DFT results

r²SCAN run on Mg2C (Fm-3m), (111) surface, 15.7 Å film finished: valence band maximum below the vacuum level = 3.0 eV
BEEF-vdW run on TiHf2NbC4 (R3m), (11-20) surface, 8.0 Å film finished: WF = 3.9 eV
r²SCAN+rVV10 run on BiInMn₂O₆ (R3, no. 146), Mn-site Co (site 1 of 2), 1 in every 8 substituted (remark: doubtful: it includes the strain energy of another functional's geometry) finished: energy of substitution = 2.4 eV
LDA run on BaVAsO6 (P312), neutral Li interstitial, 27-atom cell, from the pure elements (remark: doubtful: it includes the strain energy of another functional's geometry) finished: formation energy E_f = -2.5 eV
HISS run on AgCoCl₃ (Cmc2₁, no. 36), sheet, layer count 2 (remark: not the ground state) finished: theoretical band gap = 4.4 eV
SevenNet-0 (machine-learned potential) run on Sn₃AsTe₂ (P1̄, no. 2), Te-site Cl, 1 in every 12 substituted finished: energy of substitution = -1.0 eV
HSE06 run on CaPb2O2Cl2 (C2/m), sheet, 1 layer (remark: doubtful) finished: direction-averaged hole mass mh (harmonic mean) = 6.758 m₀
HSE06 run on Mg2SiO4 (Cmc21), Sc substituting for Mg (4-fold site), 1 in 12 (remark: doubtful: it includes the strain energy of another functional's geometry) finished: energy of substitution = 0.7 eV
r²SCAN+rVV10 run on K₂NaMnCl₆ (I4/m, no. 87), neutral Cl vacancy (2-fold site), 30-atom supercell, elemental reference states (remark: doubtful: it includes the strain energy of another functional's geometry) finished: formation energy E_f = 1.6 eV
r²SCAN run on Ti₂NbGe₂ (100) surface (P4/mbm, no. 127), slab thickness = 6.8 Å finished: mean NN distance = 2.599 Å, extent of the slab's atomic coordinates along the surface normal = 5.431 Å, minimum nearest-neighbour distance = 2.582 Å
HSE06 run on L12 NbRu₃ (Pm3̄m, no. 221) finished: density of states N(E) averaged over approximately EF ± 0.4 eV = 0.868 states/eV per atom
GGA-PBEsol run on Ti₃Fe₂Al (101) surface (P4/mmm, no. 123), slab thickness = 11.1 Å finished: WF = 3.9 eV